Calculated properties

Within HSE12, a Zn-for-Ga substitution (Zn_{Ga}) (8-fold site) in Ga3 La2 Pd1 Pt4 (No. 21) (1 out of 9) is found to have a mean density of states in a window of roughly ±0.4 eV centred on EF of 0.322 states/eV per atom. Within mBEEF, a neutral Ge-on-Ag antisite in CaAg2Ge2 (I4/mmm) (25-atom cell) is found to have a mean density of states in a window of roughly ±0.4 eV centred on EF of 0.263 states/eV per atom. Cu1 Pd1 Sc2 (No. 123) was studied in PBEsol, where its mean density of states in a window of roughly ±0.4 eV centred on EF equals 0.782 states/eV per atom. Within GFN1-xTB (tight binding), a neutral vacancy on the Pt sublattice (V_{Pt}) (site 2 of 2) in Pt3 Se8 Ti1 (No. 164) (36-atom supercell) is found to have a mean density of states in a window of roughly ±0.4 eV centred on EF of 0.736 states/eV per atom. A neutral vacancy on the vanadium sublattice (v_{V}) (site 2 of 2) in Au1 C2 Cu1 V4 (No. 187) (32-atom supercell) was studied in PBEsol, where its mean density of states in a window of roughly ±0.4 eV centred on EF equals 0.733 states/eV per atom. Within BEEF-vdW, a B-for-C substitution (B_{C}) (next to 6 Hf) in C5 Hf2 Ta4 (No. 12) (1 out of 15) is found to have a mean density of states in a window of roughly ±0.4 eV centred on EF of 0.355 states/eV per atom. A N-for-S substitution (N_{S}) (6-fold site) in Nb3 S4 (No. 176) (1 out of 16) was studied in GFN1-xTB (tight binding), where its mean density of states in a window of roughly ±0.4 eV centred on EF equals 0.947 states/eV per atom. Ce1 In4 Pd1 (No. 63) was studied in PBEsol+D3(BJ), where its mean density of states in a window of roughly ±0.4 eV centred on EF equals 1.639 states/eV per atom and its maximum local spin moment equals 0.776 μB.